DFT results

With HSE06 ΔSCF on r²SCAN+rVV10 geometries, we obtain for a C atom (bonded to 2 H and 2 C) of intact adsorbed EtCOOH on monoclinic HfO₂(1̄11) fluorinated to 18.3 F atoms/nm² (coverage 0.76 per nm²) (remark: not checked against measurements; the surface is metastable, as it has a lower form; a bond of the surface opens) a core-level C 1s binding-energy shift (relative to C bonded to 2 H and 2 C in gaseous EtCOOH) of 0.29 eV.
With PBEsol ΔSCF on r²SCAN geometries, we obtain for S_C–B_C in cubic diamond (carbon) (charge +1, atom: C with 3 C at 1.53 to 1.54 Å and 1 S at 1.70 Å, 1.7 Å from the defect) (remark: such values missed their lab check; one k-point can split like atoms by about 0.3 eV) a core-level C 1s binding-energy shift (relative to the perfect crystal) of 1.78 eV.